r2SCAN+D3(BJ)-ATM run on CuSe2Cl [P21/c], sheet, 1 layer finished: cleavage energy E_cl = 0.27 J m⁻²
SevenNet-l3i5+D3(BJ) (machine-learned potential) run on WMoS3Se [P2/m], sheet, 1 layer finished: cleavage energy E_cl = 0.55 J m⁻²
r2SCAN+D3(BJ) run on 1T-NbTe2 [P-3m1, No. 164], nanosheet, 1L finished: cleavage energy E_cl = 0.48 J m⁻²
r2SCAN+D3(BJ) run on scandium hafnium telluride (ScHf3Te8) [C2/m, No. 12], nanosheet, 2 monolayers finished: cleavage energy E_cl = 0.36 J m⁻²
rVV10 run on GaSF [P3m1, No. 156], nanosheet, 4 monolayers finished: cleavage energy E_cl = 1.10 J m⁻²
rVV10 run on MgSc2Br6 [C2/m], sheet, 3 layers finished: cleavage energy E_cl = 0.29 J m⁻²
r2SCAN+D3(BJ) run on Cu2SnBr6 [R-3], sheet, 2 layers finished: cleavage energy E_cl = 0.26 J m⁻²
r2SCAN+D3(BJ) run on TiP2O6F2 [P-3, No. 147], nanosheet, 1L finished: cleavage energy E_cl = 0.23 J m⁻²